First-principles data

[HSE06 hybrid DFT] monoclinic zirconium oxide, Si incorporated on the Zr sublattice paired with an O vacancy defect, charge -1, spin 1/2, on the O site with 3 Zr at a mean 2.09 Å, about C1 symmetry, nucleus: Zr with 6 O at 2.03 to 2.31 Å and 1 Si at 2.77 Å, 2.77 Å from the atom with the most spin: ⁹¹Zr nuclear quadrupole coupling constant (NQCC) = -32.0 MHz, EFG asymmetry (V_xx − V_yy)/V_zz = 0.88, Voronoi atomic spin population ρ = 0.184 electrons, l = 0 projected spin population in the atom's PAW sphere = 0.018 electrons, p-orbital spin population in the atom's PAW sphere = 0.004 electrons, d contribution to the site's PAW-sphere spin magnetisation = 0.115 electrons